DFT results

## barium calcium tungstate (Ba2CaWO6) (#12), (010) surface, 11.8 Å thick
PET-OMat-S (machine-learned potential) results
surface energy: 0.94 J/m2

## (010) Ti2N2O surface (#36), 9.0 Å thick
N12-SX results
ionization energy: 5.42 eV

## RbWCl6 (R-3m), (11-20) surface, 9.5 Å film
DFT-PBEsol results
surface energy: 0.04 J/m2

## zirconium niobium carbide ZrNb3C4 (#166), V_{Zr}^×, supercell size: 32 atoms, reference: pure elements
SevenNet-0 (machine-learned potential) results
defect formation energy: 5.37 eV

## barium manganese rhodium phosphide BaMnRhP2 (#119), (100) surface, 5.9 Å thick
hybrid DFT (HSE06) results
remark: doubtful
work function: 3.53 eV

## SnBiSe3 (R-3)
HSE06+D3(BJ) results
median energy of the optical transitions: 3.744 eV

## Ta5VCr2 intermetallic (#139)
DFT (r2SCAN) results
longitudinal speed of sound in a polycrystal: 4.258 km/s
transverse speed of sound in a polycrystal: 1.527 km/s
elastic Debye temperature: 205.8 K

## TiGa2 (I41/amd), (001) surface, 12.1 Å film
OFR2 results
work function: 4.02 eV